Calculated properties

With DFT (PBEsol), we obtain for Zr₂Sn (I4/mcm, No. 140) (remark: without LO-TO splitting) a highest-frequency Γ mode without LO–TO splitting of 258 cm⁻¹.
With DFT (PBEsol), we obtain for ordered Ba₀.₅Ca₀.₅Te₂ (P4/nbm, No. 125) (remark: without LO-TO splitting) a highest-frequency Γ mode without LO–TO splitting of 180 cm⁻¹.
Calculations on Ti₆CBi₂ (I4/mmm, No. 139) with DFT (PBEsol) (remark: without LO-TO splitting) yield a highest-frequency Γ mode without LO–TO splitting of 562 cm⁻¹.
With PET-OMat-S+D3(BJ) (machine-learned potential), we obtain for ordered In₀.₆Ga₀.₄P (C2, No. 5) (remark: without LO-TO splitting) a highest-frequency Γ mode without LO–TO splitting of 365 cm⁻¹.
Calculations on In₂Po₅ (C2/m, No. 12) with DFT-LDA (remark: without LO-TO splitting) yield a highest-frequency Γ mode without LO–TO splitting of 170 cm⁻¹.
Calculations on Hg₃STe₂ (Cmc2₁, No. 36) with DFT (PBEsol) (remark: without LO-TO splitting) yield a highest-frequency Γ mode without LO–TO splitting of 254 cm⁻¹.
Calculations on Sc₄FeRh₃ (I4/mmm, No. 139) with DFT (r2SCAN) (remark: without LO-TO splitting) yield a highest-frequency Γ mode without LO–TO splitting of 333 cm⁻¹.
Calculations on BaIrGaO₆ (P312, No. 149) with DFT (PBEsol) (remark: without LO-TO splitting) yield a highest-frequency Γ mode without LO–TO splitting of 728 cm⁻¹.
Calculations on Au₃Ag₂Zn₂ (C2/m, No. 12) with DFT (PBEsol) (remark: without LO-TO splitting) yield a highest-frequency Γ mode without LO–TO splitting of 168 cm⁻¹.
With DFT (PBEsol), we obtain for BeHg₂Te₃ (Cmc2₁, No. 36) (remark: without LO-TO splitting) a highest-frequency Γ mode without LO–TO splitting of 448 cm⁻¹.
Calculations on CaZnAsCl (R-3m, No. 166) with PET-OMAD-S+D3(BJ) (machine-learned potential) (remark: without LO-TO splitting) yield a highest-frequency Γ mode without LO–TO splitting of 281 cm⁻¹.
With PET-OMat-S (machine-learned potential), we obtain for Y₆Au₅Sn (Cmmm, No. 65) (remark: without LO-TO splitting) a highest-frequency Γ mode without LO–TO splitting of 165 cm⁻¹.
With PET-MAD-S 1.6+D3(BJ) (machine-learned potential), we obtain for As5P (Aem2) (remark: doubtful: it relaxed to a cell whose proportions differ from the given one's by over 8%; without LO-TO splitting) a highest-frequency Γ mode without LO–TO splitting of 338 cm⁻¹.
Calculations on FePt₅ (P-62m, No. 189) with DFT (PBEsol) (remark: without LO-TO splitting) yield a highest-frequency Γ mode without LO–TO splitting of 197 cm⁻¹.
Calculations on Au₂Ag₃ (C2/m, No. 12) with DFT (PBEsol) (remark: without LO-TO splitting) yield a highest-frequency Γ mode without LO–TO splitting of 159 cm⁻¹.
Calculations on Mn₄Co₃Ni (P4/mmm, No. 123) with MEAM (force field) (remark: without LO-TO splitting) yield a highest-frequency Γ mode without LO–TO splitting of 282 cm⁻¹.
With DFT (PBEsol), we obtain for Sn2HgBi2 (P4/mbm) (remark: without LO-TO splitting) a highest-frequency Γ mode without LO–TO splitting of 111 cm⁻¹.
With DFT (PBEsol), we obtain for Mg₃Se₂Te (Cc, No. 9) (remark: without LO-TO splitting) a highest-frequency Γ mode without LO–TO splitting of 291 cm⁻¹.
Calculations on BaAgF₆ (C2/m, No. 12) with SevenNet-0 (machine-learned potential) (remark: doubtful; without LO-TO splitting) yield a highest-frequency Γ mode without LO–TO splitting of 429 cm⁻¹.
With PET-MAD-S 1.6 (machine-learned potential), we obtain for Au5Ag6Sn (Immm) (remark: without LO-TO splitting) a highest-frequency Γ mode without LO–TO splitting of 146 cm⁻¹.
Calculations on AgCu₉ (C2/m, No. 12) with PET-MAD-S 1.6 (machine-learned potential) (remark: without LO-TO splitting) yield a highest-frequency Γ mode without LO–TO splitting of 235 cm⁻¹.
Calculations on Ta2Fe3Co (P63/mmc) with MACE-MPA-0 (machine-learned potential) (remark: without LO-TO splitting) yield a highest-frequency Γ mode without LO–TO splitting of 276 cm⁻¹.
With PET-MAD-S 1.6 (machine-learned potential), we obtain for KNaHg₂Br₆ (R-3, No. 148) (remark: without LO-TO splitting) a highest-frequency Γ mode without LO–TO splitting of 171 cm⁻¹.
With PET-OMat-S (machine-learned potential), we obtain for PbSnSTe (Cm) (remark: without LO-TO splitting) a highest-frequency Γ mode without LO–TO splitting of 196 cm⁻¹.
Calculations on Rh2In3 (P-3m1) with DFT (PBEsol) (remark: without LO-TO splitting) yield a highest-frequency Γ mode without LO–TO splitting of 200 cm⁻¹.
Calculations on CsGaSe₂ (C2/c, No. 15) with PET-MAD-S 1.6 (machine-learned potential) (remark: without LO-TO splitting) yield a highest-frequency Γ mode without LO–TO splitting of 286 cm⁻¹.
With MACE-MPA-0 (machine-learned potential), we obtain for GdScSb (P4/nmm) (remark: without LO-TO splitting) a highest-frequency Γ mode without LO–TO splitting of 226 cm⁻¹.
With DFT (PBEsol), we obtain for NbV₄Pt₅ (P4/mmm, No. 123) (remark: without LO-TO splitting) a highest-frequency Γ mode without LO–TO splitting of 309 cm⁻¹.
Calculations on Na₂TaVSe₄ (P-6m2, No. 187) with DFT (PBEsol) (remark: without LO-TO splitting) yield a highest-frequency Γ mode without LO–TO splitting of 353 cm⁻¹.
Calculations on HfPt₄S₄Se₆ (Cm, No. 8) with MACE-MPA-0+D3(BJ) (machine-learned potential) (remark: without LO-TO splitting) yield a highest-frequency Γ mode without LO–TO splitting of 328 cm⁻¹.
With MACE-MPA-0 (machine-learned potential), we obtain for Sc₂NiCu₆ (C2/m, No. 12) (remark: without LO-TO splitting) a highest-frequency Γ mode without LO–TO splitting of 243 cm⁻¹.
Calculations on Sn5Te6 (C2/m) with MACE-MPA-0 (machine-learned potential) (remark: without LO-TO splitting) yield a highest-frequency Γ mode without LO–TO splitting of 125 cm⁻¹.